DFT (PBEsol) predicts that Ti4CN3 in C2/m (+0.75% biaxial strain in the (001) plane) has an average volume per atom of 9.6 Å^3/atom. MACE-MPA-0 (machine-learned potential) predicts that CoCuAl in P3m1, No. 156 (remark: without LO-TO splitting) has a highest optical phonon frequency at Γ of 283 cm-1. r2SCAN meta-GGA gives Ge2SiN4 in Pm (remark: doubtful) a direction-averaged hole mass m_h (harmonic mean) of 5.715 mₑ. r2SCAN meta-GGA predicts that hexagonal Ni₂In in P6₃/mmc, No. 194 has an electronic DOS in a window of about ±0.2 eV centered on the Fermi energy of 0.650 states/eV per atom.